DFT results

We ran HSE06 on the Al_C–Al_C complex in C (carbon) (space group Fd-3m, cubic) (charge +1, spin 1/2, about Cs symmetry, nucleus: C with 3 C at 1.50 to 1.53 Å and 1 Al at 1.86 Å, 2.8 Å from the atom with the most spin, mean of 2 alike) and found that its principal ¹³C hyperfine coupling constant of smallest magnitude is 8.37 MHz, its principal ¹³C hyperfine coupling constant of intermediate magnitude is 8.68 MHz, its A(¹³C) principal value (largest in magnitude) is 35.2 MHz and its core polarisation term of the ¹³C isotropic HFCC is -9.62 MHz.

We ran HSE06 on the Zn_Si defect in 3C-silicon carbide (space group F-43m, cubic) (3C polytype, charge 0, spin 1, about C3v symmetry, nucleus: C with 3 Si at 1.84 Å and 1 Zn at 1.96 Å, 3.36 Å from the atom with the most spin) and found that its principal ¹³C hyperfine coupling constant of smallest magnitude is -2.43 MHz, its principal ¹³C hyperfine coupling constant of intermediate magnitude is -2.43 MHz, its A(¹³C) principal value (largest in magnitude) is -5.81 MHz and its core polarisation term of the ¹³C isotropic HFCC is -1.99 MHz.